Crystal	Space group	System	Method	Lowest optical phonon frequency at Γ (imaginary shown as negative) [1/cm]
BaMnO₂ (barium manganese oxide)	R3̄m, #166	-	PET-OMat-S (machine-learned potential)	63.22
vacancy-ordered double perovskite cesium hexaiodohafnate	-	under biaxial strain of +1% in the (110) plane	PET-OMAD-S (machine-learned potential)	12.90